formula; symmetry; system; theory; remark; smallest-magnitude principal value of the ⁶¹Ni hyperfine tensor [MHz]; intermediate-magnitude principal value of the ⁶¹Ni hyperfine tensor [MHz]; ⁶¹Ni principal hyperfine coupling constant (largest in magnitude) [MHz]; core-polarization component of the isotropic ⁶¹Ni HFCC [MHz]
monoclinic HfO2; P21/c; Ni on Hf's site, charge +1, spin 1/2, about C1 symmetry, nucleus: Ni with 6 O at 1.84 to 2.06 Å, part of the defect, 1.95 Å from the atom with the most spin; HSE06; "transition-metal guests' couplings missed their lab check; a lower, rearranged state exists; the ground state is unsure; much of the isotropic part may be the PAW potential's error; the orbital term is left out, and may be large"; 14.8; 17.9; 18.6; -4.46